DFT results

We ran rev-vdW-DF2 on the fragmentation of surface-bound Mo(HBr)(NH)Br into surface-bound Mo(NH)Br and HBr on the (001) face of beta-Mo2N terminated by molybdenum and nitrogen and found that its Mo-Br bond length in the transition state (breaking bond) is 3.38 Å, its magnitude of the TS imaginary frequency with the slab atoms held fixed is 46 cm-1, its net atomic Bader charges summed over the adsorbate in the transition state is -0.75 e and its zero-point vibrational energy correction to the forward reaction barrier is -0.03 eV.